DFT results

- amorphous HfO₂ with 6.7 OH/nm², (cyclopentadienyl)tris(dimethylamido)zirconium adsorbed on a full inhibitor layer of butanethiol (bound by BuSH + OH* → C4H9S* + H2O; 3.3 per nm²), slab cell with a surface area of 1.19 nm²: transition-state theory on r2SCAN+rVV10 (remark: not checked against measurements; one patch of a glass that a learned potential made; with estimated vibrations) Arrhenius activation energy Ea,des for desorption of the intact molecule, T = 250 °C 0.69 eV, log10(A_des / s⁻¹) for molecular desorption at 250 °C 19.0, decadic logarithm of the molecular desorption rate constant in s⁻¹ at 150 °C 10.7, decadic logarithm of the molecular desorption rate constant in s⁻¹ at 250 °C 12.3